Calculated properties

Ba2 Mg1 O1 Sr1 (P4/mmm) / r2SCAN+rVV10 / plasma energy ħω_p: 1.65 eV / √⟨v_F²⟩: 2.84 ×10⁵ m/s / ρλ: 57.4 ×10⁻¹⁶ Ω m² / minimum plasma frequency: 1.57 eV / plasma frequency along the direction where it is highest: 1.69 eV / resistivity scaling figure of merit ρλ for the best axis: 54.4 ×10⁻¹⁶ Ω m²
Ga6 Y1 Zr2 (P6/mmm) / r2SCAN / plasma energy ħω_p: 3.70 eV / √⟨v_F²⟩: 5.89 ×10⁵ m/s / ρλ: 22.1 ×10⁻¹⁶ Ω m² / minimum plasma frequency: 2.77 eV / plasma frequency along the direction where it is highest: 4.08 eV / resistivity scaling figure of merit ρλ for the best axis: 18.3 ×10⁻¹⁶ Ω m²
Al4 Ge4 La3 (C2/m) / r2SCAN / plasma energy ħω_p: 2.99 eV / √⟨v_F²⟩: 5.11 ×10⁵ m/s / ρλ: 30.3 ×10⁻¹⁶ Ω m² / minimum plasma frequency: 2.44 eV / plasma frequency along the direction where it is highest: 3.27 eV / resistivity scaling figure of merit ρλ for the best axis: 25.6 ×10⁻¹⁶ Ω m²
Al1 Ga2 Mn3 (Cmmm) / r2SCAN / plasma energy ħω_p: 3.54 eV / √⟨v_F²⟩: 4.36 ×10⁵ m/s / ρλ: 18.6 ×10⁻¹⁶ Ω m² / minimum plasma frequency: 2.84 eV / plasma frequency along the direction where it is highest: 4.55 eV / resistivity scaling figure of merit ρλ for the best axis: 11.6 ×10⁻¹⁶ Ω m²
Al1 Rh6 V1 (P4/mmm) / r2SCAN / plasma energy ħω_p: 4.65 eV / √⟨v_F²⟩: 4.04 ×10⁵ m/s / ρλ: 10.1 ×10⁻¹⁶ Ω m² / minimum plasma frequency: 4.54 eV / plasma frequency along the direction where it is highest: 4.88 eV / resistivity scaling figure of merit ρλ for the best axis: 8.94 ×10⁻¹⁶ Ω m²
Ag1 Ba4 Ir1 (C2/c) / r2SCAN / plasma energy ħω_p: 1.61 eV / √⟨v_F²⟩: 3.30 ×10⁵ m/s / ρλ: 66.2 ×10⁻¹⁶ Ω m² / minimum plasma frequency: 1.48 eV / plasma frequency along the direction where it is highest: 1.75 eV / resistivity scaling figure of merit ρλ for the best axis: 60.1 ×10⁻¹⁶ Ω m²
SrPt2Si2 (P4/nmm) / r2SCAN / plasma energy ħω_p: 4.95 eV / √⟨v_F²⟩: 6.45 ×10⁵ m/s / ρλ: 13.2 ×10⁻¹⁶ Ω m² / minimum plasma frequency: 2.65 eV / plasma frequency along the direction where it is highest: 5.77 eV / resistivity scaling figure of merit ρλ for the best axis: 9.69 ×10⁻¹⁶ Ω m²
Mg1 Sn9 Y2 (P4/mmm) / r2SCAN / plasma energy ħω_p: 5.26 eV / √⟨v_F²⟩: 8.15 ×10⁵ m/s / ρλ: 15.6 ×10⁻¹⁶ Ω m² / minimum plasma frequency: 5.25 eV / plasma frequency along the direction where it is highest: 5.26 eV / resistivity scaling figure of merit ρλ for the best axis: 15.6 ×10⁻¹⁶ Ω m²
Cu3 La2 Mg1 Zn4 (P-4m2) / r2SCAN / plasma energy ħω_p: 4.98 eV / √⟨v_F²⟩: 5.21 ×10⁵ m/s / ρλ: 10.8 ×10⁻¹⁶ Ω m² / minimum plasma frequency: 4.32 eV / plasma frequency along the direction where it is highest: 5.27 eV / resistivity scaling figure of merit ρλ for the best axis: 9.44 ×10⁻¹⁶ Ω m²
Pt2PdSn (P4/mmm) / r2SCAN / plasma energy ħω_p: 2.31 eV / √⟨v_F²⟩: 4.29 ×10⁵ m/s / ρλ: 41.3 ×10⁻¹⁶ Ω m² / minimum plasma frequency: 2.05 eV / plasma frequency along the direction where it is highest: 2.43 eV / resistivity scaling figure of merit ρλ for the best axis: 36.7 ×10⁻¹⁶ Ω m²
C3 Sc1 Ta2 (Immm) / r2SCAN / plasma energy ħω_p: 5.35 eV / √⟨v_F²⟩: 7.38 ×10⁵ m/s / ρλ: 13.1 ×10⁻¹⁶ Ω m² / minimum plasma frequency: 4.72 eV / plasma frequency along the direction where it is highest: 5.67 eV / resistivity scaling figure of merit ρλ for the best axis: 11.6 ×10⁻¹⁶ Ω m²
Ga1 Ir2 Pd1 Sc4 (R-3m) / r2SCAN / plasma energy ħω_p: 4.76 eV / √⟨v_F²⟩: 5.37 ×10⁵ m/s / ρλ: 12.4 ×10⁻¹⁶ Ω m² / minimum plasma frequency: 4.37 eV / plasma frequency along the direction where it is highest: 4.95 eV / resistivity scaling figure of merit ρλ for the best axis: 11.5 ×10⁻¹⁶ Ω m²
Ag2 Al2 Sr1 (P4/nmm) / r2SCAN / plasma energy ħω_p: 5.32 eV / √⟨v_F²⟩: 7.24 ×10⁵ m/s / ρλ: 13.2 ×10⁻¹⁶ Ω m² / minimum plasma frequency: 4.40 eV / plasma frequency along the direction where it is highest: 5.73 eV / resistivity scaling figure of merit ρλ for the best axis: 10.9 ×10⁻¹⁶ Ω m²
Ca1 La2 Y1 (R-3m) / r2SCAN / plasma energy ħω_p: 1.92 eV / √⟨v_F²⟩: 2.30 ×10⁵ m/s / ρλ: 33.0 ×10⁻¹⁶ Ω m² / minimum plasma frequency: 1.88 eV / plasma frequency along the direction where it is highest: 2.01 eV / resistivity scaling figure of merit ρλ for the best axis: 32.1 ×10⁻¹⁶ Ω m²
In5Sn (C2/m) / r2SCAN / plasma energy ħω_p: 8.65 eV / √⟨v_F²⟩: 12.9 ×10⁵ m/s / ρλ: 8.91 ×10⁻¹⁶ Ω m² / minimum plasma frequency: 8.14 eV / plasma frequency along the direction where it is highest: 9.23 eV / resistivity scaling figure of merit ρλ for the best axis: 7.85 ×10⁻¹⁶ Ω m²
In3 Pt12 Ti1 (P4/mmm) / r2SCAN / plasma energy ħω_p: 3.41 eV / √⟨v_F²⟩: 3.20 ×10⁵ m/s / ρλ: 14.8 ×10⁻¹⁶ Ω m² / minimum plasma frequency: 2.89 eV / plasma frequency along the direction where it is highest: 3.64 eV / resistivity scaling figure of merit ρλ for the best axis: 13.1 ×10⁻¹⁶ Ω m²